| Compound | Symmetry | Case | Theory | Result |
|---|---|---|---|---|
| Sc3AlN4 | P4/mmm | -2.4% uniaxial strain along [110] | DFT-PBEsol | V/N 10.4 Å³/atom |
| CuCrOS | Pm | [010], [100] shear strain component = +1.2% | DFT-PBEsol | magnetic moment 0.00 Bohr magnetons per atom |